formula; space group; system; functional; remark; result
gaseous bis(trimethylsilyl)tellurium (Te(SiMe3)2); -; "C atom (bonded to 3 H and Si; one of 6 alike), molecule in vacuo"; PBEsol ΔSCF on r²SCAN+rVV10 geometries; its lab check passed, but lacked some of these elements; "C 1s core ionization energy (vacuum-level reference, calibrated using one measured peak) 289.78 eV; C 1s BE shift from C with 4 bonded H neighbors in CH₄ vapor -1.06 eV"
α-cristobalite SiO₂(101) with 4.9 single Si-OH groups per nm²; -; "reaction O-H* + Ir(MeCp)(chd) → O-Ir(chd)* + MeCpH (first ligand exchange; chd = 1,3-cyclohexadiene), 1.63 nm² surface cell"; rev-vdW-DF2//r²SCAN+rVV10; not checked against measurements; "adsorption energy before reaction (negative if bound) -0.79 eV; reaction energy ΔE, separated reactants → separated products 1.42 eV; reaction energy from separated reactants to separated products, best site found 1.08 eV; E(adsorbed products) − E(separated reactants), before desorption 0.05 eV; desorption energy of the gas-phase product 1.37 eV"
H_i defect in amorphous In-Ga-Zn oxide, cation ratio In:Ga:Zn = 4:1:1; -; mean of 6 sites, hydroxyl O bonded to 2 In + 1 Zn, EF = E_CBM, relative to ½H₂; hybrid DFT (HSE06); "a learned potential made the glass; not checked against measurements"; charged-state formation energy (q = +1) -0.99 eV
diamond (carbon); -; titanium at a substitutional site (TiC); hybrid DFT (HSE06); -; "nearest-neighbor Ti-C distance (charge state +1) 1.80 Å; displacement of Ti from the lattice site in charge state +1 0.47 Å; nearest-neighbor Ti-C distance (charge state 0) 1.78 Å; displacement of Ti from the lattice site in charge state 0 0.50 Å; nearest-neighbor Ti-C distance (charge state -1) 1.82 Å; displacement of Ti from the lattice site in charge state -1 0.06 Å"
4H-SiC; P63mc; N on C's site next to a vacancy of Si, 4H polytype, charge 0, spin 3/2, on the hexagonal site of C and the quasi-cubic site of Si, about Cs symmetry, nucleus: C with 3 Si at 1.84 Å, with the most spin, mean of 3 alike; r²SCAN on HSE06 geometries; "a state with opposed spins is lower; not HSE06's ground state; in a test radical the isotropic part was over 25% off the all-electron value"; "A_iso(¹³C) 52.4 MHz; dipolar part of the ¹³C hyperfine interaction, (A∥ − A_iso)/2 21.5 MHz"
single Co adatom on one layer of pseudomorphic Ir on Ru(0001); -; -; r²SCAN+rVV10; the added element's arrangement is assumed; "shortest distance to an Ir atom at the transition state of the lowest-barrier hop 2.39 Å; Δz from the clean surface's topmost atom, at the saddle point of the hop with the lowest activation energy 1.94 Å; Bader charge at the saddle point for the most favorable hop 0.48 e; size of the adatom's Hirshfeld spin moment at the activated state of the easiest hop 2.26 Bohr magnetons"
diamond-cubic germanium; Fd-3m; nitrogen at a substitutional site paired with a monovacancy (NGe–VGe), total magnetic moment 1 μB for q = 0 and 0 μB for q = -1; hybrid DFT (HSE06); "the spin is unsure; depends on the cell's size; such barriers missed their lab check, and real ones can be far lower"; Eb (Marcus), hole capture, q = -1 0.00 eV
the reaction Ti(N(CH3)2)2Cl2* + H* → Ti(N(CH3)2)Cl2* + HN(CH3)2* on Si-terminated C54-TiSi2(111); -; -; rev-vdW-DF2; this method missed its lab check; activation energy relative to the separately adsorbed reactants 1.26 eV